Calculated properties

PBEsol+DMFT run on cubic VCrMnGe (space group F4̄3m, No. 216), neutral chromium antisite on the vanadium site (Cr_V), 32-atom cell finished: maximum PM-phase persistent d-shell moment = 0.837 Bohr magnetons, largest equal-time local magnetic moment of any d shell = 2.151 Bohr magnetons
PBEsol+DMFT run on orthorhombic Co₂PdCu₃Sn₂ (space group Fmmm, No. 69) finished: maximum PM-phase persistent d-shell moment = 0.707 Bohr magnetons, largest equal-time local magnetic moment of any d shell = 1.514 Bohr magnetons, quasiparticle mass enhancement = 1.869
PBEsol+DMFT run on (100)-oriented monoclinic Co₂Ni₈Zn surface (space group C2/m, No. 12), 6.1 Å film finished: maximum PM-phase persistent d-shell moment = 1.714 Bohr magnetons, largest equal-time local magnetic moment of any d shell = 1.904 Bohr magnetons, quasiparticle mass enhancement = 4.020
PBEsol+DMFT run on tetragonal Mn₁₄FeCo (space group P4/mmm, No. 123), chromium on the manganese site (CrMn) (site 1 of 5), 1 in 28 finished: maximum PM-phase persistent d-shell moment = 0.662 Bohr magnetons, largest equal-time local magnetic moment of any d shell = 2.152 Bohr magnetons
PBEsol+DMFT run on tetragonal BaCrNiAs₂ (space group I4̄m2, No. 119) finished: maximum PM-phase persistent d-shell moment = 1.789 Bohr magnetons, largest equal-time local magnetic moment of any d shell = 2.670 Bohr magnetons
PBEsol+DMFT run on monoclinic Hf₂ZrVSe₈ (space group P2/m, No. 10), titanium on the hafnium site (Ti_Hf) (site 1 of 2), 1 in 4 finished: maximum PM-phase persistent d-shell moment = 1.204 Bohr magnetons, largest equal-time local magnetic moment of any d shell = 2.068 Bohr magnetons
PBEsol+DMFT run on CrMn2Ga (space group P4/mmm), (110) surface, 6.0 Å film finished: maximum PM-phase persistent d-shell moment = 4.554 Bohr magnetons, largest equal-time local magnetic moment of any d shell = 4.611 Bohr magnetons
PBEsol+DMFT run on tetragonal Cr₄NiGaS₈ (space group I4̄m2, No. 119), selenium on the sulfur site (SeS) (next to 3 Cr and 1 Ni), 1 in 16 finished: maximum PM-phase persistent d-shell moment = 3.007 Bohr magnetons, largest equal-time local magnetic moment of any d shell = 3.253 Bohr magnetons